Calculated properties

ZrTe2 (space group P-3m1), sheet, 1 layer; r2SCAN; N(E) within ~0.2 eV of EF: 0.282 states/eV per atom
TaWMo (space group Fmm2), (100) surface, 7.9 Å film; revPBE; N(E) within ~0.2 eV of EF: 0.969 states/eV per atom
PtSTe (space group P3m1, No. 156), (11-20) slab, 7.7 Å film; PBE+rVV10L; N(E) within ~0.2 eV of EF: 0.724 states/eV per atom
MgAl7 (space group R-3m), (11-20) surface, 5.8 Å film; PBEsol (remark: doubtful); N(E) within ~0.2 eV of EF: 0.472 states/eV per atom